Computed values

According to r2SCAN+rVV10, WMoTeSe$_2$S (space group No. 156) has a mean Bader charge (W) of 0.91 e, a mean Bader charge (Mo) of 1.21 e, a mean Bader charge (Te) of -0.30 e, a mean Bader charge (Se) of -0.56 e and a mean Bader charge (S) of -0.70 e. According to DFT (r2SCAN), Mg$_2$RhH$_5$ (space group No. 129) has a mean Bader charge (Mg) of 1.68 e, a mean Bader charge (Rh) of -0.94 e and a mean Bader charge (H) of -0.48 e. At the DFT (r2SCAN) level, HfTi3 (space group Pmmn) shows a mean Bader charge (Hf) of -0.70 e and a mean Bader charge (Ti) of 0.23 e. According to DFT (r2SCAN), BiCu$_6$S$_6$ (space group No. 8) has a mean Bader charge (Bi) of 1.35 e, a mean Bader charge (Cu) of 0.58 e and a mean Bader charge (S) of -0.80 e. According to r2SCAN+rVV10, K3YBi2S6 (space group C2/m) has a mean Bader charge (K) of 0.80 e, a mean Bader charge (Y) of 2.04 e, a mean Bader charge (Bi) of 1.39 e and a mean Bader charge (S) of -1.20 e. According to DFT (r2SCAN), Fr$_3$LuF$_6$ (space group No. 87) has a mean Bader charge (Fr) of 0.93 e, a mean Bader charge (Lu) of 2.33 e and a mean Bader charge (F) of -0.85 e. According to DFT (r2SCAN), LaFePdSi$_2$ (space group No. 119) has a mean Bader charge (La) of 1.54 e, a mean Bader charge (Fe) of 0.16 e, a mean Bader charge (Pd) of -0.95 e and a mean Bader charge (Si) of -0.38 e. At the DFT (r2SCAN) level, Sc$_3$Cu$_4$Sn$_2$ (space group No. 189) shows a mean Bader charge (Sc) of 1.52 e, a mean Bader charge (Cu) of -0.51 e and a mean Bader charge (Sn) of -1.27 e.